Calculated properties

Calculations on Ag₂CdTl (Pmm2, orthorhombic) with r2SCAN+D3(BJ) yield a DOS within ~0.2 eV of EF of 0.291 states/eV per atom and a Fermi velocity averaged over the Fermi surface of 10.55 10⁵ m/s.